DFT results

Crystal	System	Functional	Remark	Result
zircon-type hafnium(IV) silicate	Hf-site Co (Co_Hf), charge -2, spin 3/2, about Cs symmetry, nucleus: Co with 6 O at 2.05 to 2.33 Å, part of the defect and with the most spin	HSE	transition-metal guests' couplings missed their lab check; the orbital term is left out, and may be large	principal ⁵⁹Co hyperfine value (smallest in size) -158 MHz; principal ⁵⁹Co hyperfine value (middle in size) -170 MHz; principal ⁵⁹Co hyperfine value (largest in size) -201 MHz; core-polarization part of the isotropic ⁵⁹Co hyperfine coupling -243 MHz
reaction Cu(cyclo[CCHCHCHCH])* → Cu* + cyclo[CCHCHCHCH]* on Al/Cu-terminated η2-CuAl(001) (axes b < c < a)	-	harmonic transition-state theory on optB88-vdW//rev-vdW-DF2	the same calculation in rev-vdW-DF2 missed its lab check on barriers	log10 of the forward rate constant in s⁻¹ (200 °C) 8.9; log10 of the forward rate constant in s⁻¹ (300 °C) 9.6; log10 of the forward rate constant in s⁻¹ (400 °C) 10.0; log10 of the backward rate constant in s⁻¹ (300 °C, per site at unit coverages) 8.3